Computed values

formula, space group, case, functional, remark, result, observed
tetragonal Cu2S, "P4_32_12, no. 96", temperature: 300, r2SCAN, -, lattice thermal conductivity along c at 300 K by the Boltzmann equation in r2SCAN 0.87 W/(m K), Cu2S (phase not stated): thermal conductivity = 0.00418 W/(cm K) (293.2 K)
monoclinic Ir2SrS4, "P2_1/m, no. 11", -, a search for surface states (r2SCAN), may differ on a face or cut of like energy, computed reach of filled surface states into the gap 0.00 eV, -
rhombohedral Sr5Te2S3, "R-3m, no. 166", compare: mixture, PBEsol against the same mixture relaxed again, -, energy in PBEsol above the mixture of its competing phases 35 meV per atom, -
monoclinic ZnCdHg2S4, "P2, no. 3", -, "an optimally tuned hybrid (PBE-based, with a spin-orbit correction)", -, "computed excess of the least direct gap over the band gap, by the optimally tuned hybrid 0.00 eV", -
rhombohedral AlLuSeS2, "R3m, no. 160", -, r2SCAN, -, density 4.70 g/cm³; energy above competing phases 27 meV/atom; cohesive energy 4.95 eV/atom, -
monoclinic TcSi22O48P, "C2, no. 5", -, r2SCAN, the magnetic order is undecided, net magnetic moment 0.06 μB per atom, -
triclinic Al3GaO6, "P-1, no. 2", carriers: electrons, "HSE06 with spin-orbit coupling where it matters, at 300 K", -, density-of-states mass of the electrons in HSE06 0.37 mₑ, -
orthorhombic InLaSeS2, "Pnma, no. 62", -, HSE06, -, computed least direct gap 2.22 eV, -
CaCrTeO6, P-31c, -, r2SCAN, -, shear modulus 55 GPa; Young's modulus 142 GPa, -
triclinic Ta2Sn2O7, "P1, no. 1", -, HSE06, -, computed band gap 1.84 eV, -
monoclinic SnIn3Rh3, "P2_1/m, no. 11", -, r2SCAN, -, bulk modulus 140 GPa, -
tetragonal Ba2OTe, "P4/nmm, no. 129", -, r2SCAN, -, density 5.37 g/cm³; energy above competing phases -46 meV/atom; cohesive energy 4.78 eV/atom, -